Calculated properties

r²SCAN molecular dynamics gives the recoil ejection of SiCl(NH2) from the surface of NH2/NH-terminated a-Si3N4, reconstructed, then dosed with HCl at 3.4 nm⁻² (recoil: 17.62 eV to whole SiCl(NH2), direction: outward normal, Si-N bonds to surface: 2, depth of group's Si below highest atom: 1.89 Å, cell: 1.16 nm², temperature: 0 K, one trajectory) (remark: a learned potential made the glass) a change in SiCl(NH2) height from 0 to 8.23 fs of 0.520 angstrom, a change in SiCl(NH2) height from 0 to 16.82 fs of 1.01 angstrom, a change in SiCl(NH2) height from 0 to 27.31 fs of 1.51 angstrom, a change in SiCl(NH2) height from 0 to 40.81 fs of 2.02 angstrom, a change in SiCl(NH2) height from 0 to 56.99 fs of 2.52 angstrom and a change in SiCl(NH2) height from 0 to 74.47 fs of 3.03 angstrom.